| formula | space group | case | theory | remark | result |
|---|---|---|---|---|---|
| amorphous Ga-Zn oxide (Ga:Zn = 1:1) | - | Zn atom (bonded to 4 O; 3.76 Å from the defect) at an O vacancy (charge +2; the missing O was bonded to 2 Ga and 1 Zn; nearest metals Ga at 2.7 Å, Ga at 3.2 Å, Ga at 3.3 Å, Zn at 3.4 Å and Ga at 3.5 Å) | r2SCAN meta-GGA | not checked against measurements; a learned potential made the glass; includes a lasting rearrangement of the glass; without the cell's charged background, about 0.2 eV higher per unit of positive charge; with the core hole its sign may differ | initial-state Zn 1s core-level shift (CLS) from the mean Zn binding energy in the defect-free film -0.01 eV; ΔEB(Zn 1s, initial state) with respect to the same site in the defect-free cell -0.23 eV |
| rutile GeO₂ | P4₂/mnm | substitutional Sb impurity at the Ge site (SbGe), ground-state structure at each charge state q | HSE06 hybrid DFT | not checked against measurements | lowest principal elastic dipole moment at charge +1 and EF = Ev (positive sign: defect expands the lattice) 8.3 eV; second-largest principal value of the elastic dipole tensor Pij at q = +1 with the Fermi level at the valence band edge (positive sign for expansion) 10.3 eV; P_max(q = +1, EF = E_VBM), largest eigenvalue of the elastic dipole tensor (positive = expansion) 14.0 eV |
| the aqueous cleavage of the Si-N bond of Si(NH2)2(OH)-NHSiH3 (a cluster model of silicon nitride) by acid hydrolysis with H3O⁺ | - | 4 further explicit waters, etchant at 1 mol/L, associative path | ωB97M-V/C-PCM//B3LYP-D4 | this method missed its lab check; the change with temperature is unreliable; probably overstates the barrier, as another protonated group would leave first; ωB97M-V's Si-N barriers are far below those from measured etch rates | log10 of the Eyring rate constant per bond (s⁻¹) at 80 °C and 1 M etchant 3.2; log10 of the Eyring rate constant per bond (s⁻¹) at 160 °C and 1 M etchant 4.7 |
| missing Si atom close to the Si₃N₄/Si(111) heterointerface | - | site with 4 bonded Si neighbours, 4.6 Å into Si from interface 1 | TASK | one site in one model; a nearby site is lower; a lower state of another sort isn't counted; the same calculation in HSE06 missed its lab check | (0/-1) charge transition level above the Si VBM 0.65 eV |
| m-ZrO₂ | - | substitutional Ni impurity at the Zr site (NiZr), charge 0, spin 1, about C1 symmetry, nucleus: O with 1 Ni at 2.10 Å and 3 Zr at 2.10 to 2.22 Å, 2.1 Å from the atom with the most spin | r2SCAN on HSE06 geometries | a lower, rearranged state exists | oxygen-17 quadrupole coupling constant (QCC) -2.08 MHz; Voronoi spin population of the atom 0.081 electrons |
| a-In–Ga–Zn–O with cation ratio In:Ga:Zn = 3:2:1 | - | O atom (bonded to 4 In; 3.46 Å from the defect) at interstitial H (charge +1; as a hydroxyl; nearest metals In at 2.6 Å, In at 2.7 Å, In at 2.7 Å, Ga at 2.8 Å and In at 3.0 Å) | LAK on r2SCAN geometries | such values missed their lab check; a learned potential made the glass | ¹⁷O quadrupole coupling constant (C_Q) 2.68 MHz |
| reactant complex of the gas-phase reaction Rh(Me-amd)(CO) + H₂S → RhH(Me-amd)(SH)(CO) (oxidative addition) | - | singlet; Me-amd: N,N'-dimethylacetamidinate | ωB97M-V//ωB97X-D3(BJ) | not checked against measurements | H_rel (298 K, separated reactants as zero) -118.3 kJ mol⁻¹ |
| TaCl₅ on W(110) bearing a (2×1) half layer of O at threefold sites | - | not dissociated, surface concentration 0.88E14 cm-2 | r2SCAN+rVV10 | at best metastable, as a reacted form is lower in r2SCAN+rVV10 | surface preparation energy (distortion to the adsorption geometry) 0.57 eV; E_def(adsorbate) 1.94 eV; interaction energy of the deformed adsorbate and surface -4.25 eV; nonlocal dispersion component of E_ads -0.80 eV; ΔZPVE upon adsorption 0.02 eV; highest adsorbate harmonic frequency 398 cm⁻¹ |
| atomic N on the Si-terminated tetragonal WSi2(112) surface | - | the most weakly bound atom of an adsorbed layer of 4.8 N atoms/nm² (4 per cell), with the others left on the surface, most stable site | rev-vdW-DF2 | - | N height above the topmost atoms of the clean surface 0.31 Å; nearest-neighbor N–Si distance 1.69 Å; nearest-neighbor N–W distance 2.14 Å; distance between N and its nearest N neighbour in the adsorbed layer 2.43 Å; QTAIM charge of N -1.89 e |
| bilayer of GaSe-type In2SSe (S-In-In-Se from the bottom) in AbbA BaaB stacking | - | stacking listed bottom to top, anions in uppercase | r2SCAN+rVV10 | not checked against measurements | valence-band maximum (VBM) energy referenced to the upper vacuum level, at a fraction 0.19 of the path from Γ to K -6.017 eV; VBM weight on layer 1 from the bottom 59 %; VBM weight on layer 2 from the bottom 41 %; E_CBM at Γ w.r.t. the vacuum above the top surface -4.348 eV; share of the CBM partial charge density in layer 1 from the bottom 37 %; share of the CBM partial charge density in layer 2 from the bottom 63 % |
| an O vacancy near the interface of HfO2 on Ge(001) | - | 1.2 Å into the amorphous HfO2 from interface 1, the upper (001) face of Ge against HfO2, at a site bonded to 1 Ge + 1 Hf | HISS | one site in one model; a metastable level in HSE06; not converged with the cell's size; the same calculation in HSE06 missed its lab check | (+1/0) charge transition level above the Ge VBM 0.55 eV |
| Ta substitutional at the S site of freestanding single-layer 2H-MoS₂ | - | - | rev-vdW-DF2 | - | thermodynamically stable charge state with the Fermi level at mid-gap 1 e |